Computed values

Within HSE06@PBE, a two-dimensional (2D) nanosheet of ordered Sn0.5Ge0.5Se [P2_1/m, monoclinic] (2 layers) is found to have an electron affinity of 3.80 eV.
Within LDA (VWN), the (111) surface of L12 FePd3 (9.0 Å film) is found to have a density of states within about 0.2 eV of the Fermi level of 0.944 states/eV per atom, a spin polarisation near the Fermi level of -49.30 % and a largest spin moment on one atom of 3.283 μB.
Within DFT-PBEsol, CoNiPd2 [Pmm2, orthorhombic] is found to have a lattice constant a of 2.636 Å, a lattice constant b of 3.607 Å, a lattice constant c of 5.326 Å, a density of 10.84 g/cm³, a mean distance to the nearest neighbour of 2.502 Å and a shortest distance between two atoms of 2.498 Å.
Within MACE-MPA-0 (machine-learned potential), the (110) surface of FePtNi2 [Imma] (6.3 Å film) is found to have a surface energy of 1.79 J/m2.
Within DFT (LDA), a two-dimensional (2D) nanosheet of PtS4Sn [C2/m, monoclinic] (3 layers) is found to have a cleavage energy of 0.25 J/m2.
Within PET-OMat-S (machine-learned potential), Hf2S5SeTa [Cm, monoclinic] (remark: doubtful: it includes the strain energy of another functional's geometry) is found to have an energy of formation of -1.32 eV/atom.
Within DFT-r2SCAN, AlN6Sc2Y3 [P3m1, trigonal] is found to have an energy of formation of -1.87 eV/atom.
The (110) surface of CsKSe [F-43m, cubic] (8.5 Å film) was studied in revTPSS, where its ionization energy equals 3.36 eV.